Computed values

PBEsol ΔSCF on r²SCAN+rVV10 geometries predicts that a Cl atom (bonded to Ti; Cl-Ti 2.24 Å) of intact adsorbed TiCl4 on clean a-Al2O3 slab (coverage 0.90 per nm²) (remark: its lab check passed, but had no case like this; one small patch, and a learned potential made the glass; at best metastable, as a reacted form is lower) has an E_B(Cl 2p3/2) (adsorbate-free surface E_vac = 0, calibrated to one experimental line) of 204.72 eV.
HSE06 on r²SCAN geometries gives an In atom (bonded to 6 O; 3.19 Å from the defect) at an O vacancy holding two H (charge +2; as one H on metal and a hydroxyl; the missing O was bonded to 1 In and 2 Ga; nearest metals Ga at 1.9 Å, In at 2.2 Å, Ga at 2.5 Å, Ga at 2.8 Å and Ga at 3.6 Å) in amorphous indium gallium oxide with an atomic In:Ga ratio of 1:2 (remark: such values missed their lab check, which had only other elements; a learned potential made the glass) a QCC C_Q for In-115 of -268 MHz.
LAK with a full core hole on r²SCAN geometries predicts that an O atom (neighbours Zn at 1.93 Å (which has 4 O), In at 2.04 Å (5 O), In at 2.20 Å (6 O)) in amorphous phase of In-Ga-Zn-O with 2:1:2 cation stoichiometry (defect-free, quenched sample 6, 1 eV broadening, energy scale calibrated to ZnO's measured peak) (remark: such values missed their lab check; a learned potential made the glass) has an O K-edge absorption onset at a cross section of 0.25 Mb of 531.15 eV, a center of mass of the O K-edge XAS spectrum between 528 and 548 eV of 538.24 eV, a position of the 1st of 5 absorption peaks at the O K edge of 532.9 eV, an energy of the 2nd of 5 maxima in the oxygen K-edge X-ray absorption spectrum of 535.1 eV, an O K-edge photoabsorption peak location (no. 3 of 5) of 539.6 eV and an O K-edge XAS peak position (4th of 5 peaks) of 542.9 eV.
PBEsol on HSE06 geometries gives a Ni_Zr center in m-ZrO2 (charge -1, spin 1/2, about C1 symmetry, nucleus: O with 1 Ni at 1.86 Å and 2 Zr at 2.07 to 2.08 Å, 1.86 Å from the atom with the most spin) an isotropic hyperfine interaction with the oxygen-17 nucleus of -8.25 MHz, a ¹⁷O anisotropic HFCC A_aniso (A∥ = A_iso + 2A_aniso) of -2.24 MHz, an electric quadrupole interaction constant eQV_zz/h of O-17 of -6.02 MHz and a net unpaired spin inside the atomic Voronoi polyhedron of 0.006 electrons.